{"compound": "CaSrO4", "space_group": "I422", "method": "PBE", "heat of formation [eV/atom]": -1.76}
{"compound": "rutile tin(IV) oxide", "experiment": "formation enthalpy = -580.7 kJ/mol (tetragonal, 298 K)", "method": "PBE", "heat of formation [eV/atom]": -1.64}
{"compound": "InAl2Sb2As", "space_group": "Imm2, no. 44", "method": "PBEsol", "heat of formation [eV/atom]": -0.15}
{"compound": "Ca2OI2", "space_group": "Cmmm, no. 65", "method": "PBEsol", "heat of formation [eV/atom]": -2.02}
{"compound": "zinc germanium dinitride", "space_group": "P-6m2, no. 187", "method": "LDA", "remark": "doubtful: it includes the strain energy of another functional's geometry", "heat of formation [eV/atom]": 0.51}
{"compound": "VMo2GeSi5", "space_group": "Cm, no. 8", "method": "MACE-MPA-0 (machine-learned potential)", "heat of formation [eV/atom]": -0.43}
{"compound": "ZrSnS2Se2", "system": "two-dimensional crystal", "method": "LDA", "heat of formation [eV/atom]": -0.87}
{"compound": "RhCuAl2", "space_group": "P4/mmm", "method": "PET-OMAD-S (machine-learned potential)", "heat of formation [eV/atom]": -0.66}
{"compound": "V6AuSi", "space_group": "Pm-3, no. 200", "method": "PBE", "heat of formation [eV/atom]": -0.25}
{"compound": "Eu2Au2Pb", "space_group": "P4/mbm", "method": "PBE+U", "heat of formation [eV/atom]": -0.69}
{"compound": "Ti2FeRh5B2", "space_group": "P4/mbm", "method": "PBE", "heat of formation [eV/atom]": -0.57}
{"compound": "4H-zinc monosulfide", "experiment": "ZnS (sphalerite, F-43m): formation enthalpy = -206 kJ/mol (298 K)", "method": "RPBE", "heat of formation [eV/atom]": -0.78}
{"compound": "Ti2WN3", "space_group": "Immm, no. 71", "method": "PBEsol", "heat of formation [eV/atom]": -1.36}
{"compound": "IrPd2NiSi4", "space_group": "Pm, no. 6", "method": "PBEsol", "heat of formation [eV/atom]": -0.64}
{"compound": "Y4Sb2Te3", "space_group": "P-43m, no. 215", "method": "PBE", "heat of formation [eV/atom]": -0.78}
{"compound": "Ti2TaWN4", "space_group": "P3m1, no. 156", "method": "PBE", "remark": "doubtful: it includes the strain energy of another functional's geometry", "heat of formation [eV/atom]": -1.30}
{"compound": "delta-niobium(III) nitride", "experiment": "NbN (hexagonal): formation enthalpy = -56.8 kcal/mol", "method": "PBE", "heat of formation [eV/atom]": -1.00}
{"compound": "tin(II) oxide", "space_group": "F-43m, no. 216", "experiment": "SnO (P4/nmm): formation enthalpy = -285.8 kJ/mol (298 K)", "method": "LDA", "remark": "doubtful: it includes the strain energy of another functional's geometry", "heat of formation [eV/atom]": -0.97}
{"compound": "CsInClBr", "space_group": "P4mm, no. 99", "method": "PBEsol", "heat of formation [eV/atom]": -1.31}
{"compound": "RuNiGe2", "space_group": "Pmn2_1, no. 31", "method": "PBEsol", "remark": "doubtful: it includes the strain energy of another functional's geometry", "heat of formation [eV/atom]": -0.27}
{"compound": "CoIrSi4", "space_group": "P4/mmm", "method": "MACE-MPA-0 (machine-learned potential)", "heat of formation [eV/atom]": -0.48}
{"compound": "Nb2W2S5Se3", "space_group": "P3m1, no. 156", "method": "PBE+D3(BJ)", "heat of formation [eV/atom]": -0.90}
{"compound": "AgCdN", "space_group": "P-6m2, no. 187", "method": "SevenNet-l3i5 (machine-learned potential)", "heat of formation [eV/atom]": 0.55}
{"compound": "La2ScAlO6", "space_group": "P4/mmm, no. 123", "method": "LDA", "remark": "doubtful: it includes the strain energy of another functional's geometry", "heat of formation [eV/atom]": -3.65}
{"compound": "iron palladium", "space_group": "R-3m, no. 166", "method": "PBEsol", "heat of formation [eV/atom]": 0.04}
{"compound": "Hf3Zr2N5", "space_group": "C2/m, no. 12", "method": "optB88-vdW", "remark": "doubtful: it includes the strain energy of another functional's geometry", "heat of formation [eV/atom]": -2.15}
{"compound": "CuLaC2O6", "space_group": "R-3", "method": "PBEsol", "heat of formation [eV/atom]": -1.81}
{"compound": "La2ScGa9", "space_group": "P-3m1", "method": "PBEsol", "heat of formation [eV/atom]": -0.49}
{"compound": "Ba2GaNbO6", "space_group": "Pmm2, no. 25", "method": "r²SCAN", "remark": "doubtful: it includes the strain energy of another functional's geometry", "heat of formation [eV/atom]": -2.90}
{"compound": "ZrTiGe2", "space_group": "Pmmn", "method": "optB88-vdW", "heat of formation [eV/atom]": -0.48}
{"compound": "Al4Te2SeS", "space_group": "Pm", "method": "PBE", "heat of formation [eV/atom]": -0.50}
{"compound": "boron nitride", "space_group": "P-6m2, no. 187", "experiment": "BN (phase not stated): formation enthalpy = -252 kJ/mol (298 K)", "method": "rev-vdW-DF2", "heat of formation [eV/atom]": -1.37}